crystal; space group; case; method; remark; result
c-In2O3; -; F_O center, defect charge of +1; r²SCAN; -; "Bader charge of In (one atom 2.2 Å from the defect's centre) 1.94 e; Bader charge of In (one atom 2.3 Å from the defect's centre) 1.95 e; Bader charge of In (mean over 2 atoms 2.4 Å from the defect's centre) 1.94 e; Bader charge of O (mean over 5 atoms 2.8 Å from the defect's centre) -1.28 e; Bader charge of O (mean over 2 atoms 3.2 Å from the defect's centre) -1.28 e; Bader charge of O (mean over 2 atoms 3.3 Å from the defect's centre) -1.28 e"
ZB InP; -; H_i–H_i complex, charge 0, atom: In with 4 P at 2.54 to 2.59 Å, 2.4 Å from the defect; r²SCAN; -; "Bader charge of In (ground state) 0.84 e; change in the Bader charge of In (from the perfect crystal) 0.02 e"
bare GaN(10-10); -; "In atom (in CH3In; bonded to C, and to N and Ga of the surface) of reacted InMe3 (split into CH3In (on Ga and N), CH3 (on N) and CH3 (on Ga)), coverage 1.01 per nm²"; r2SCAN on r2SCAN+rVV10 geometries; other products may be lower; "Bader charge of In (ground state) 0.84 e; Bader charge of In (with the core hole, counting its charge) 1.15 e; adsorbate's gain of Bader electrons with the core hole (which overstates the charge transfer) 0.48"
bare amorphous InGaZnO4 substrate; -; "surface In atom (bonded to 4 O, and to Cl of the adsorbate; 1.1 Å below the adsorbate-free surface's top heavy atom) beside intact adsorbed GaCl3, surface concentration Γ = 0.86 nm⁻²"; r2SCAN on r2SCAN+rVV10 geometries; "one small patch, and a learned potential made the glass; partly dissociated, with a bond stretched by over 18%"; "Bader charge of In (ground state) 1.84 e; Bader charge of In (with the core hole, counting its charge) 2.27 e"
CuAu-I ordered In0.5Ga0.5As; -; In_As center, alternating In and Ga (001) planes (real alloy largely random), charge state 0; r²SCAN; -; "Bader charge of In (one atom 0.0 Å from the defect's centre) 0.04 e; Bader charge of Ga (mean over 2 atoms 2.5 Å from the defect's centre) 0.45 e; Bader charge of In (mean over 2 atoms 2.9 Å from the defect's centre) 0.53 e; Bader charge of As (mean over 6 atoms 3.9 Å from the defect's centre) -0.69 e; Bader charge of As (mean over 2 atoms 4.3 Å from the defect's centre) -0.68 e; Bader charge of In (mean over 2 atoms 4.5 Å from the defect's centre) 0.71 e"
single In atom on freestanding 1H-MoSe2 monolayer with an Se divacancy formed by removing the top and bottom Se atoms of one column; -; at its landing site; r2SCAN+rVV10; -; "Bader charge of In 0.48 e; Hirshfeld moment of In 0.01 μB; net spin moment 1 μB; shortest In-Mo distance 3.32 Å"
zincite (ZnO); -; In_Zn–Cu_Zn complex, charge 0, atom: In with 4 O at 2.03 to 2.12 Å, part of the defect; r²SCAN; -; Bader charge of In (ground state) 1.80 e
extra In atom in fluorosilicate glass (SiOF) with 7% F; -; charge state +2, averaged over the lowest-energy site in each cell; r²SCAN; the glass is a bond-switching model; "Bader charge of In 1.53 e; net spin moment 1 μB"
interstitial In in a-SiN:H with 20 at.% H; -; charge state +3, averaged over the lowest-energy site in each cell; r²SCAN; "the glass is a bond-switching model; the guest binds to a flaw of the glass in some cells"; "Bader charge of In 1.70 e; net spin moment 0 μB"
OH- and H-passivated Si(100)-2×1 (one of each per dimer, OH lining one side of the row and H the other); -; In atom (bonded to 3 C, and to O of the surface) of intact adsorbed InMe3, surface concentration Γ = 0.85 nm⁻²; r2SCAN on r2SCAN+rVV10 geometries; -; "Bader charge of In (ground state) 1.26 e; Bader charge of In (with the core hole, counting its charge) 1.63 e; adsorbate's gain of Bader electrons with the core hole (which overstates the charge transfer) 0.11"
gaseous tris(acetylacetonato)indium (In(acac)3); -; In atom (bonded to 6 O), in the isolated-molecule limit; r2SCAN on r2SCAN+rVV10 geometries; -; "Bader charge of In (ground state) 2.06 e; Bader charge of In (with the core hole, counting its charge) 2.54 e"
interstitial In in amorphous W2N; -; relaxation started from the biggest holes in the network, averaged over sites; r²SCAN; a learned potential made the glass; "Bader charge of In (at the easiest hop's saddle) 0.60 e; Bader volume of In (at the easiest hop's saddle) 17.3 Å³; magnetic moment of In (at the easiest hop's saddle) 0.0 μB; distance from In to its nearest atom (at the easiest hop's saddle) 2.34 Å"
Ir; Fm-3m; In on Ir's site at the intrinsic stacking fault on (111); r²SCAN; -; "Bader charge of In (on the site nearest the fault plane) 1.03 e; distance from In to its nearest atom (on the site nearest the fault plane) 2.766 Å; Bader charge of In (far from the fault) 1.03 e; distance from In to its nearest atom (far from the fault) 2.759 Å; relaxation volume (far from the fault) 4.6 Å³"
interstitial In in amorphous TaN; -; relaxation started from the biggest holes in the network, averaged over sites; r²SCAN; a learned potential made the glass; "Bader charge of In (at rest) 0.27 e; Bader volume of In (at rest) 19.5 Å³; magnetic moment of In (at rest) 0.0 μB; distance from In to its nearest atom (at rest) 2.26 Å"